Simulation summary

Task: estimate the r²SCAN-D4/SMD//B3LYP-D4 result for the combined attack of HF and H3O⁺ in water that cleaves the Ti–N bond of the oxidized titanium nitride surface model Ti(OH)3-NHTi(OH)3 (1 M pre-complexed etchant, +3 explicit H2O, new metal-ligand bond forms first) (remark: this method missed its lab check; the change with temperature is unreliable; the metal has fewer neighbors than in many solids, so may react far more easily than its film; the metal may hold too few waters; ωB97M-V's barriers on metals are below measured ones; forms with a further bridge, which can be much lower, were left out).
Answer: log10 of the Eyring rate constant per bond (s⁻¹) at 80 °C and 1 M preassociated etchant 10.6

Task: estimate the DLPNO-CCSD(T)/CBS//B3LYP-D4 plus ωB97M-V/SMD solvation result for the aqueous cleavage of the Si-Si bond of SiH2(OH)-SiF3 (a cluster model of silicon) by HF2⁻ (3 further explicit waters, etchant at 1 mol/L, associative path) (remark: this method missed its lab check; the change with temperature is unreliable).
Answer: decadic logarithm of the Eyring–Polanyi rate per bond in s⁻¹ at 80 °C with etchant at 1 mol dm⁻³ 6.3